DFT results

| formula | space group | case | method | remark | result |
|---|---|---|---|---|---|
| surface reaction Ir(CH$_{2}$CHCH$_{2}$)(ads) + H(ads) → Ir(ads) + CH$_{3}$CHCH$_{2}$(ads) on Ir(111) | - | - | optB88-vdW//rev-vdW-DF2 | the same calculation in rev-vdW-DF2 missed its lab check; the saddle is only one stage's, and another may be higher; DFT didn't follow the whole path | energy barrier measured from the isolated adsorbed reactants 1.55 eV |
| 3R-molybdenum disulphide | #160 | germanium at the sulfur position (GeS), 3a site, CN = 3 (Mo), d$_{avg}$ = 2.40 Å | r2SCAN+rVV10 | this charge state isn't settled | Bader charge of the Ge atom in charge state 0 0.09 e |
| pristine (010) facet of Pnma NiSi (smallest lattice constant b) | - | surface Si atom (bonded to 4 Ni and Si, and to N of the adsorbate; level with the adsorbate-free surface's top heavy atom) beside intact adsorbed SiH2(NMe2)2, at a coverage of 0.89/nm² | r2SCAN+rVV10 | the thin slab distorts; the surface is metastable, as it has a lower form | smallest bonded Si–Ni distance 2.30 Å; largest bonded Si–Ni distance 2.60 Å; d(Si–Si) 2.45 Å; r(Si_surf–N_ads) 1.94 Å |
| OH-covered Co/Si-terminated CoSi(100) | - | slab area 1.17 × 10⁻¹⁴ cm² per cell | rev-vdW-DF2 | not checked against measurements; the surface itself rearranges; at best metastable in rev-vdW-DF2 | mean formation energy per adsorbate at 11.9 per nm², against H$_{2}$O(g) and H$_{2}$(g) -0.57 eV; mean formation energy per adsorbate at 15.4 per nm², against H$_{2}$O(g) and H$_{2}$(g) -0.30 eV |
| gaseous Hf(MeCp)(OEt)3 | - | - | PBE0-D3(BJ) | - | shortest Hf–C bond distance between the central atom and a ligand 2.507 Å; longest Hf–C distance from central atom to ligand 2.533 Å; distance from the central Hf to the ligand O atom 1.927 Å; intrinsic atomic orbital charge on the central Hf 1.48 e; Q$_{Bader}$ of the central Hf 2.55 e |
| gaseous SiCl2(SMe2) | - | name: dichloro(dimethyl sulfide)silicon | binary-encounter-Bethe (BEB) theory on Hartree-Fock orbitals with an ωB97M-V threshold | not checked against measurements | total ionisation cross section σ$_{ion}$ for 10 eV electrons 0.489 Å²; total ionisation cross section σ$_{ion}$ for 12 eV electrons 1.17 Å²; total ionisation cross section σ$_{ion}$ for 15 eV electrons 3.32 Å²; total ionisation cross section σ$_{ion}$ for 20 eV electrons 7.58 Å²; total ionisation cross section σ$_{ion}$ for 30 eV electrons 13.5 Å²; total ionisation cross section σ$_{ion}$ for 50 eV electrons 18.0 Å² |
| the gas-phase dissociative ionization e⁻ + CF3NO → CF3 + NO⁺ + 2 e⁻ | - | parent molecule: trifluoronitrosomethane | PBE0-D3(BJ)//ωB97X-D3(BJ) | - | thermodynamic threshold (T = 0 K) 11.14 eV |
| the aqueous conversion of [Sr(H3SiO4)(H2O)6]⁺ (distorted dodecahedral, singlet, ligand bound by 1 O and 1 OH, protonated at O ×2 and coordinated O) to [Sr(H3SiO4)(H2O)6]⁺ (pentagonal bipyramidal, singlet, ligand bound by 1 O, protonated at O ×3) | - | ligand, in any protonation state: silicate | r2SCAN-D4/SMD//B3LYP-D4 with no outer waters | not checked against measurements | Gibbs energy change under standard-state conditions at 25 °C 7.1 kJ/mol |
| β-Si3N4(0001) with 6.0 NH2 and 6.0 NH per nm² | - | etch step (*N)2(*NH)SiF + H2S(g) → (*N)2SiF(SH)···*NH2 (H2S adding across the Si-N back bond (to *NH)), 1.50 nm² cell | r2SCAN+rVV10 | this method missed its lab check on barriers | energy barrier from the adsorbed reactants to the transition state 1.34 eV; transition-state energy relative to the separated reactants 1.03 eV; activation barrier in the backward direction from an intermediate 0.70 eV; overall activation energy (maximum energy increase from any state to any subsequent state) 1.34 eV |
| the gas-phase dissociative ionization e⁻ + GaMe2(OCH2CF3) → GaMe2 + OCH2CF3⁺ (rearranged) + 2 e⁻ | - | - | B2GP-PLYP-D3(BJ)//ωB97X-D3(BJ) | not checked against measurements | thermodynamic threshold (T = 0 K) 12.18 eV |
| sphalerite-structure GaN:Sc (58.3 at.% of cations) | - | fully relaxed Sc$_{28}$Ga$_{20}$N$_{48}$ supercell, one special quasi-random structure | r2SCAN | not checked against measurements | E − E$_{wz}$ 119.3 meV per formula unit |
| θ-aluminum oxide | - | vacant aluminum site (VAl), charge -1, spin 1, on the Al site with 4 O at a mean 1.77 Å, about C2h symmetry, nucleus: Al with 4 O at 1.73 to 1.80 Å, 3.2 Å from the atom with the most spin, mean of 2 alike | DD-PBE0 on HSE06 geometries | the sign means little, as η is near 1 | e²qQ/h of ²⁷Al -5.30 MHz |
| borosilicate glass with 4 B per 15 Si and one extra Cu atom | - | charge state 0, ground-state site in each structural model, averaged over models | r2SCAN | the glass is a bond-switching model | Bader charge on the Cu atom 0.18 e; total spin moment of the cell 1 μB |
| substrate-free HfO$_{2}$ film with a thickness of 6 cation layers, cut parallel to the (110) plane of the polar Pca21 crystal | - | polar axis [001], no adsorbates | r2SCAN on r2SCAN+rVV10 geometries | not checked against measurements | surface formation energy (mean of both faces) 1.8 J/m2; total energy relative to the bulk m-phase (P21/c) 747.0 meV per cation; parent-crystal ΔE vs. bulk monoclinic (P21/c) 61.7 meV per cation; abs. face-to-face vacuum-level offset 0.00 eV |
| wurtzite AlN alloyed with Mg and Ta at 16.7% and 8.33% of the cation sites, respectively | - | film orientation (0001), -1% biaxial strain, Al$_{36}$Mg$_{8}$Ta$_{4}$N$_{48}$ simulation cell, one quasi-random structure | r2SCAN | the same calculation in r2SCAN+rVV10 missed its lab check | ε$_{∞}$,⊥ 4.53; ε$_{∞}$ parallel to c 4.79 |
| Cu$_{2}$O(100) with bridging OH at an areal density of 5.6/nm², standing in for copper's native oxide | - | reaction HfCl4 → HfCl3* + Cl* at a full inhibitor layer of 3-hexyne (bound by hexyne + H* → C6H11*; 2.8 per nm²), less one molecule per cell,, 1.43 nm² of surface per supercell | r2SCAN+rVV10 | not checked against measurements | energy of the adsorbed products relative to the separated reactants -1.76 eV |